calcium tantalum oxide Ca₃TaO₄ (space group P2/c) by GGA-PBEsol → formation energy -2.56 eV per atom
europium manganese cobalt phosphide EuMnCoP₂ (space group I4̄m2) by r2SCAN meta-GGA (remark: doubtful: it relaxed to a cell whose proportions differ from the given one's by over 8%) → formation energy -0.93 eV per atom
Ca-Ti-Pt-Al compound CaTiPt₂Al (space group I4̄m2) by r²SCAN+SOC (remark: doubtful: it includes the strain energy of another functional's geometry) → formation energy -1.01 eV per atom
Sn₃SiGe₄ (space group R3m) by HSE06 hybrid DFT → formation energy 0.12 eV per atom